Simulation summary

Formula  Space group  Functional  Re εr at 633 nm wavelength  Imaginary part of the dielectric function at 633 nm
ScHf2InN  No. 123  r²SCAN  14  14
Zr3TaS8  No. 166  r2SCAN+rVV10  13  4.6
CaMg6Ga6  Immm  r²SCAN  -23  17
NaSnSb  No. 186  r2SCAN+rVV10  23  10